Computed values

Calculations on Cd5ZnSe6 in No. 157 with HSE06 yield a calculated E_gap of 1.7 eV.
With HSE06, we obtain for ZnCd3Se4 in No. 8 a cell length a of 15.78 Å, a b-axis length of 4.258 Å, a c-axis length of 7.394 Å, a theoretical density of 5.429 g/cc, an average nearest-neighbour interatomic distance of 2.566 Å and a β (conventional cell) of 117.8 degrees.
With PBEsol, we obtain for CdIr2Sn2 in P-3m1 (+3% biaxial strain in the (0001) plane) (remark: without LO-TO splitting) a top zone-centre optical mode of 213 cm^-1.
Calculations on AlPtCuMg in No. 216 with r²SCAN yield an electrical resistivity at 300 K of 6 μΩ·cm.
Calculations on titanium disulfide in No. 8 with PBEsol+DMFT yield a largest local d moment surviving at long times in the paramagnet of 0.033 μB and a largest instantaneous d-shell magnetic moment of 1.450 μB.
With HSE06, we obtain for NaSrLaBr6 in P3 a mean atomic volume of 30 A^3/atom.
Calculations on Al2CaTe4 in No. 97 with PET-OMAD-S (machine-learned potential) yield an elastic stiffness c44 of 20.48 GPa and a Hill-averaged Poisson ratio of 0.268.
With r²SCAN, we obtain for NaLaOTe in No. 129 (with the lattice vectors of LaNaOSe) a min. optical phonon freq. at Γ (imag. as negative) of 80.33 cm^-1, an orientationally averaged electronic relative permittivity ε_r,∞ of 5.685, a long-wavelength index of refraction (isotropic average) of 2.384 and a n_e − n_o of -0.122.
Calculations on Cu3Al in I4/mmm (on the lattice of Co3Al) with HSE06 yield a calculated E_gap of 0.0 eV.
Calculations on Co8Lu3Yb in No. 115 with PBEsol (remark: doubtful) yield a theoretical density of 11.49 g/cc, an average nearest-neighbour interatomic distance of 2.593 Å and an average nearest-neighbor distance around Yb (CN = 16) of 2.924 Å.
Calculations on InCuNi in No. 216 with HSE06 yield a ΔE_f of 0.1 eV atom⁻¹.
With rev-vdW-DF2, we obtain for Bi2NbTa in No. 25 ((010) in-plane biaxial strain of +2%, no out-of-plane cell relaxation) a calculated E_gap of 0.0 eV.